KSbClF3 (Pbca): theory against experiment

### Density
| source | value | notes |
|---|---|---|
| r2SCAN | 3.54 g/cm³ | calculated |
| PBE0 | 3.39 g/cm³ | calculated |
| measured | 3.5 g/cm³ | measured density |